First-principles data

Q: What does DFT (r2SCAN) give for La5Pt2O12 in #12?
A: The centroid of the phonon DOS is 304 1/cm, the equivalent Debye temperature for the first phonon frequency moment is 583 K, the widest gap in the phonon density of states is 0 1/cm, the vibrational energy at 0 K is 56.5 meV atom⁻¹ and the cV(298 K) is 0.303 kJ/(kg K).